* Pb6SiGeO2 in P4/mmm: HISS (remark: without LO-TO splitting) highest Γ-point phonon frequency 371 cm-1
* Mg<sub>2</sub>ScMoO<sub>6</sub> in C2/m, No. 12: PBEsol magnetic moment per atom 0.10 μB/atom
* PbNi2Cl6 in P-31m: r2SCAN hole effective mass (harmonic mean over directions) 0.862 m_e, largest local spin magnetic moment μ<sub>spin</sub> 1.583 μB
* Cs2YScTe4 in P-3m1: HSE06 volume 37.7 Å³/atom